First-principles data

| formula | symmetry | system | method | remark | result |
|---|---|---|---|---|---|
| Sn3SiC4 | P-43m | +0.8% isotropic strain within the (001) plane | LDA | without LO-TO splitting | highest Γ-point phonon frequency 697 cm^-1 |
| Sn8STe7 | Pmmm | - | optB88-vdW | - | formation energy from the elements -0.37 eV/atom |
| cubic RbCdF3 | Pm-3m | +2.25% shear strain between [001] and [110] | GW (G0W0@PBE) | - | calculated direct gap Eg,dir 7.741 eV |
| Ti2Sn3S5Se5 | P3m1 | +1.5% biaxial strain in the (0001) plane | PBE+D3(BJ) | - | a 3.699 angstrom; lattice constant c 28.87 angstrom; density 4.889 g/cm³; average nearest-neighbor distance 2.589 angstrom; shortest S nearest-neighbour distance 2.456 angstrom; longest center-to-vertex distance in the S coordination polyhedron 2.597 angstrom |
| NaLiBi2O6 | R32 | - | HSE06@PBE | - | calculated VBM–CBM gap 1.45 eV |
| MgNiO2 | C2/m | - | r2SCAN+rVV10 | not the ground state | calculated VBM–CBM gap 2.49 eV |
| PtPdFe2 | C2/m | - | WC | - | electronic density of states near the Fermi level (within about 0.2 eV) 0.815 states/eV per atom; Fermi-surface average of vF 3.558 10⁵ m/s; spin polarization around the Fermi energy -57.41 %; largest on-site spin moment 2.885 Bohr magnetons |
| YScAlN3 | P3m1 | - | PET-OMat-S (machine-learned potential) | - | C44 109.3 GPa |
| TiTaNbN3 | C2/m | - | rSCAN | doubtful: it includes the strain energy of another functional's geometry | formation energy from the elements -1.38 eV/atom |
| TiSnS4 | P-3m1 | at 1 GPa | PBE+D3(BJ) | - | volume per atom 19.9 Å³ per atom |
| Cu4BiAs | P4mm | - | PBE+D3(BJ) | - | electronic density of states near the Fermi level (within about 0.2 eV) 0.329 states/eV per atom |
| Sc2AlN3 | Cm | - | GGA-PBEsol | - | orientationally averaged effective hole mass (harmonic average) 0.421 mₑ |